DFT results

| Formula | Symmetry | Functional | ΔHf [eV per atom] |
|---|---|---|---|
| HfTa3W2 | P4/mmm | RPA@r2SCAN | 0.0 |